BaSiP2O8 (C2/m, no. 12) was studied in GGA-PBEsol, where its bulk modulus equals 85 GPa.

B2 PdAl was studied in GGA-PBEsol, where its bulk modulus equals 172 GPa.

ordered Mg0.4Hg0.2Zn0.4S (R3m, no. 160) was studied in PET-OMat-S (machine-learned potential), where its bulk modulus equals 58 GPa.

BaTiF6 (Fm-3m) was studied in LDA, where its bulk modulus equals 53 GPa.